Calculated properties

Formula  System  Theory  Remark  Equilibrium Si-H bond length, charge state 0 [Å]  ν̃_harm(Si-H), charge state 0 [cm^-1]  Si-H stretch wavenumber with anharmonic correction, charge 0 [cm^-1]  Si-D stretch frequency in the harmonic approximation, charge state 0 [cm^-1]  ν_anh(Si-D), charge 0 [cm^-1]
regular Si-Si bond with added H and Cl near the interface of nitrided SiO2 on Si(001)  Si side of interface 1, d = 1.2 Å  r2SCAN meta-GGA  one site in one model; this method missed its lab check  1.506  2035  1969  1465  1429
B on Si's site with added H near the HfO₂/SiO₂/Si₀.₇₅Ge₀.₂₅(001) interface, with Si₀.₇₅Ge₀.₂₅ strained to Si  0.0 Å inside Si₀.₇₅Ge₀.₂₅ from interface 1, the top Si₀.₇₅Ge₀.₂₅ (001) surface capped by SiO₂  r2SCAN meta-GGA  one site in one model; this method missed its lab check  1.488  2157  2078  1552  1511